DFT results

1. amorphous InGaZnO<sub>4</sub> quenched at 270 K/ps, In atom (bonded to 4 O; 3.60 Å from the defect) at an O vacancy holding two H (charge 0; as two H on metals; the missing O was bonded to 2 Ga and 1 Zn; nearest metals Zn at 1.8 Å, Ga at 2.0 Å, Ga at 2.2 Å, In at 3.6 Å and Zn at 3.7 Å): DFT-r2SCAN (remark: such values missed their lab check, which had only other elements; a learned potential made the glass; includes a lasting rearrangement of the glass) ¹¹⁵In NQCC (C_Q) 177 MHz, quadrupole asymmetry parameter η 0.34